Computed values

DFT-r2SCAN gives rhombohedral ordered Na0.5Li2.5Sb [#166] a density of 3.35 g/cm³ and a cohesive energy of 2.47 eV/atom.
r²SCAN+rVV10 predicts that tetragonal RuGa2 [#139] has a density of 9.62 g/cm³, an energy above competing phases of 75 meV/atom, a cohesive energy of 4.63 eV/atom and a states at Fermi level of 0.10 per eV per atom.